Simulation summary

| Formula | Symmetry | System | Theory | Remark | Result |
|---|---|---|---|---|---|
| CoH(PF$_3$)$_4$* → CoH(PF$_3$)$_3$* + PF$_3$* on the Co/Si-terminated CoSi(100) surface with 20.5 preadsorbed Co atoms/nm² | - | 1.56 nm² cell | harmonic transition-state theory on rev-vdW-DF2 | this method missed its lab check on clean surfaces' barriers; it may split as it lands; the path may rise further; only an estimate, as no saddle converged; may be too fast, as any rise to the separated fragments isn't counted; further bonds break past the saddle | decadic logarithm of the forward rate coefficient in s⁻¹ at 200 °C 9.1; decadic logarithm of the forward rate coefficient in s⁻¹ at 300 °C 9.8; decadic logarithm of the forward rate coefficient in s⁻¹ at 400 °C 10.3 |
| HfZrO$_4$ (HZO) | Pc, no. 7 | H–Ti defect pair (H$_\text{i}$–Ti$_\text{Hf}$), polar orthorhombic phase, Hf and Zr in alternate (001) planes, charge -3, spin 1, about C1 symmetry, nucleus: Zr with 7 O at 2.07 to 2.34 Å, 3.4 Å from the atom with the most spin | r2SCAN on HSE06 geometries | not checked against measurements | C$_Q$(⁹¹Zr) 20.4 MHz |
| AlN(10-10) with 1 ML of OH on Al and 1 ML of H on N (1 ML = one per top-layer atom of that element) | - | C atom (bonded to 3 H and Al; one of 3 alike) of intact adsorbed AlMe3, coverage 1.08 per nm² | HSE06 ΔSCF on r2SCAN+rVV10 geometries | its lab check passed, but had no case like this; the surface is metastable, as it has a lower form | BE(C 1s) relative to E$_{vac}$ of the surface prior to adsorption (single-line experimental calibration) 287.51 eV |
| baddeleyite-type hafnium oxide | - | Nb–C defect pair (NbHf–CO), in its lowest form at each charge | r²SCAN | the supercell may bias an open shell's anisotropy; not checked against measurements | algebraically smallest eigenvalue of P$_{ij}$, the elastic dipole tensor, in the -2 charge state with E$_F$ at the valence-band edge (positive if the crystal expands) 3.1 eV; median eigenvalue of P$_{ij}$ for q = -2 and E$_F$ = E$_v$ (positive = lattice expansion) 5.9 eV; largest elastic dipole eigenvalue at charge -2, Fermi energy at the valence-band maximum (positive if the lattice expands) 13.8 eV |
| In$_2$O$_3$ in the amorphous state | - | In atom (with a share of the trapped electrons; neighbours O at 2.16, 2.22, 2.27 and 2.33 Å; nearest metal In at 2.83 Å; 3.34 Å from the defect) at interstitial H (charge -1; as a hydroxyl; nearest metals In at 2.5 Å, In at 2.6 Å, In at 2.8 Å, In at 2.8 Å and In at 3.0 Å) | r²SCAN | a learned potential made the glass; it may ionize in a larger cell; metals trap two of the electrons, and in HSE06 such forms are almost never as stable as charge +1; includes a lasting rearrangement of the glass | gain ΔN$_s$ in sphere-integrated s-state occupation, referenced to the same atom in the defect-free system 0.17 |
| corundum (alumina) | - | Cu–N defect pair (Cu$_\text{i}$–N$_\text{O}$), charge 0, C1 symmetry | RPBE at r2SCAN's lattice | - | mean N–Al distance (defect N to 2 Al neighbours) 1.865 angstrom |
| clean GaAs (110) facet | - | reaction AsH3(g) → AsH2* + H* (dissociative adsorption; AsH2 goes to the Ga atom and H to the P atom) at two bonded surface atoms (bare Ga and bare P), 1.35 nm² cell | RPBE//r2SCAN+rVV10 | not checked against measurements | binding energy before reaction (negative if bound) -0.05 eV; reaction energy relative to the separated reactants 0.80 eV; reaction energy relative to the separated reactants, product at the best site found -0.51 eV |
| single Co adatom on a 1-ML pseudomorphic Pd overlayer on Cu(111) | - | - | RPBE | not checked against measurements; the adatom is metastable, as it's lower once it enters or rearranges the surface; the adatom is partly embedded, or the surface buckles under it; the added element's arrangement is assumed | lowest hopping diffusion barrier 0.122 eV |
| Ga$_2$O$_3$ in the amorphous state | - | O atom (bonded to 3 Ga; 3.00 Å from the defect) at an O vacancy (charge +2; the missing O was bonded to 4 Ga; nearest metals Ga at 2.1 Å, Ga at 2.1 Å, Ga at 2.3 Å, Ga at 2.4 Å and Ga at 3.1 Å) | HSE06 on r2SCAN geometries | such values missed their lab check; a learned potential made the glass | C_Q (e²qQ/h) of ¹⁷O 6.04 MHz |
| Ru (ruthenium) | P6$_3$/mmc, no. 194 | interstitial O paired with Ni substituting for Ru, 96-site supercell, 1.79 Å apart, sharing no host neighbours, O beside 3 Ru | r²SCAN | not checked against measurements | pair binding energy (positive when binding is favorable) 0.387 eV |
| clean GaAs(001)-c(4×4)β surface | - | reaction H2Se(g) → SeH* + H* (dissociative adsorption) at the two atoms of one dimer (bare As and bare As), the dimer is the middle one of its block, 1.28 nm² cell | HSE06-D3(BJ)//r2SCAN+rVV10 | not checked against measurements | binding energy before reaction (negative if bound) -0.33 eV; reaction energy relative to the separated reactants 0.53 eV |
| α-cristobalite SiO2(101) with 4.9 single silanols per nm² | - | reaction O-ZnMe* + O3 → O-Zn(OOOMe)* (oxidant's insertion; following O-H* + ZnMe2 → O-ZnMe* + CH4; the grafted Zn is bonded to one O of the surface), 1.63 nm² cell | HSE06-D3(BJ)//r2SCAN+rVV10 | not checked against measurements; a spin crossing wasn't calculated; one determinant describes ozone poorly | E$_{TS}$ relative to separated reactants -0.45 eV; activation energy for the back reaction 2.23 eV |
| α-GeTe | R3m | interstitial Au | DD-RSH-CAM | a lower state may be missing; this method missed its lab check | lowest thermodynamically stable charge state -1 e |
| monoclinic zirconia | - | Cu incorporated on the Zr sublattice (CuZr), net spin 0 μB at charge -1 and 1 μB at charge -2 | HISS | the spin is unsure; such values missed their lab check | 0 K emission peak width (FWHM) for capture of a CBM electron by the -1 charge state 0.63 eV |
| amorphous InGaZnO$_4$ with a surface OH density of 6.9 nm⁻² | - | C atom (in C2H5Al; bonded to 2 H, C and Al) of the adsorbed product of the step O-H* + O-AlEt2* → (O)2AlEt* + C2H6 (earlier: AlEt3 monomer binds at O-H and loses Et as C2H6), coverage 0.86 per nm² | r2SCAN ΔSCF on r2SCAN+rVV10 geometries | its lab check passed, but had no case like this; one small patch, and a learned potential made the glass; the surface is metastable, as it has a lower form; the product may have lower forms | BE(C 1s) relative to E$_{vac}$ of the surface prior to adsorption (single-line experimental calibration) 287.73 eV |
| a 5-layer stack of MoSe2 in AbA CaC AbA BcB CaC stacking | - | sites lettered from the bottom, anions in capitals | HSE06-D3(BJ) on r2SCAN+rVV10 geometries | not checked against measurements | potential step (top vacuum minus bottom vacuum) -96.4 mV; 2D polarization P$_z$ (+z upward, normal to the layers) -0.854 pC/m |
| Sc$_2$O$_3$ in the amorphous state | - | one Ar atom, at one cell's bottleneck, in a ring of 4 Sc and 4 O atoms, centred 1.71 Å from the nearest atom of the undisturbed glass, closest contact Ar to O 2.35 Å | transition-state theory on r2SCAN+rVV10 | not checked against measurements; a learned potential made the glass; bonds of the glass change; a lower path may be missing; uncertain by an order of magnitude or more; a real film may be far more permeable | base-10 logarithm of the gas permeability of that cell in mol/(m·s·Pa) at 25 °C in the dilute limit -96.7; base-10 logarithm of the gas permeability of that cell in mol/(m·s·Pa) at 200 °C in the dilute limit -66.3; base-10 logarithm of the gas permeability of that cell in mol/(m·s·Pa) at 400 °C in the dilute limit -50.9 |
| amorphous multicomponent oxide with In, Ga and Zn cations in a mole ratio of 1:3:6 | - | O atom (bonded to 1 Ga and 2 Zn; 3.50 Å from the defect) at an O vacancy (charge +2; the missing O was bonded to 1 Ga and 3 Zn; nearest metals Zn at 2.0 Å, Zn at 2.5 Å, Zn at 2.8 Å, Zn at 2.8 Å and Ga at 3.0 Å) | r²SCAN | not checked against measurements; a learned potential made the glass; includes a lasting rearrangement of the glass; without the cell's charged background, about 0.2 eV higher per unit of positive charge; with the core hole its sign may differ | initial-state oxygen 1s core-electron binding energy minus its mean value in the film without defects 0.51 eV; initial-state O 1s core-level binding energy shift relative to the same atom in the defect-free structure 0.32 eV |
| diamond-cubic Ge | Fd-3m | Y on Ge's site, at the measured lattice, charge 0, spin 1/2, about C3v symmetry, nucleus: Ge with 4 Ge at 2.46 to 2.52 Å, 2.52 Å from the atom with the most spin, mean of 3 alike | HSE | this charge is never the stable one; probably depends on the cell's size; sensitive to the k-mesh; the isotropic part lacks core polarization | ⁷³Ge hyperfine principal value A$_1$ (ordered by increasing magnitude) -9.16 MHz; principal HFCC A(⁷³Ge), intermediate in magnitude -9.78 MHz; largest-magnitude principal value of the ⁷³Ge hyperfine tensor -14.4 MHz |
| gaseous SnFI | - | name: fluoroiodotin | G0W0@ωB97X-D3(BJ)//ωB97X-D3(BJ) | not checked against measurements | binding energy of the occupied level numbered 2 from the HOMO, degenerate sets counted once 10.1 eV; binding energy of the occupied level numbered 3 from the HOMO, degenerate sets counted once 10.1 eV; binding energy of the occupied level numbered 4 from the HOMO, degenerate sets counted once 13.1 eV; binding energy of the occupied level numbered 5 from the HOMO, degenerate sets counted once 13.9 eV; binding energy of the occupied level numbered 6 from the HOMO, degenerate sets counted once 16.3 eV; binding energy of the occupied level numbered 7 from the HOMO, degenerate sets counted once 21.0 eV |
| thermal ALD of ZrSi2 on Si-terminated ZrSi2(021) (axes c < a < b) from Zr(N(CH3)2)4, then SiHCl3, then H2 | - | doses: 10 Pa for 2 s then 100 Pa for 10 s then 100 Pa for 10 s, with 5 s purges | a mean-field microkinetic model on r2SCAN+rVV10//rev-vdW-DF2 (worse than guessing on published processes) | this model missed its lab check; growth from the precursor alone may be false; the model has no sink for the precursor's carbon, so any that stays limits growth; saturation is unsure, as dense layers rebuild the surface; self-limited growth, off the film's composition, with solid C favoured; the cycles swing, perhaps falsely, and their mean is taken | net Si GPC at 200 °C 0.17 atoms/nm²; net Zr GPC at 200 °C 0.17 atoms/nm² |
| amorphous In-Ga-Zn oxide (In:Ga:Zn = 3:1:1) | - | Ga atom (bonded to 4 O; 1.65 Å from the defect) at an O vacancy (charge +2; the missing O was bonded to 2 In and 1 Ga; nearest metals Ga at 1.7 Å, In at 2.1 Å, In at 2.3 Å, In at 3.2 Å and Ga at 3.3 Å) | r²SCAN | not checked against measurements; a learned potential made the glass; without the cell's charged background, about 0.2 eV higher per unit of positive charge; with the core hole its sign may differ | initial-state gallium 1s core-electron binding energy minus its mean value in the film without defects 0.38 eV; initial-state Ga 1s core-level binding energy shift relative to the same atom in the defect-free structure 0.47 eV |
| single Os atom adsorbed on Pd(100) | - | - | transition-state theory on r2SCAN+rVV10 with PBEsol's prefactor | this method missed its lab check on barriers; the adatom is metastable, as it's lower once it enters or rearranges the surface; the slab's magnetism may be an artefact; the prefactor is assumed, and may be tenfold off | Γ$_{ex}$ per path for adatom exchange with a surface atom at 25 °C 250000 s⁻¹; Γ$_{ex}$ per path for adatom exchange with a surface atom at 100 °C 6.4e+06 s⁻¹; Γ$_{ex}$ per path for adatom exchange with a surface atom at 250 °C 2.7e+08 s⁻¹; Γ$_{ex}$ per path for adatom exchange with a surface atom at 400 °C 2.1e+09 s⁻¹ |
| the reaction Ir(C2H4)2(acac)* → Ir(C2H4)(acac)* + C2H4* on Ir(211) precovered with 1.6 acac per nm² | - | 1.82 nm² cell, acac: acetylacetonate | rev-vdW-DF2 | this method missed its lab check on clean surfaces' barriers; the layer has a lower arrangement that the search missed; the barrier may be too high, as the path starts above the reactants' lowest state; the layer rearranges into a higher form than its reference, and a lower one may exist; the search may have missed a lower arrangement of the layer; DFT didn't follow the whole path; the clean surface's value is doubtful | E$_{TS}$(covered) − E$_{TS}$(clean), both relative to the gas phase 1.28 eV |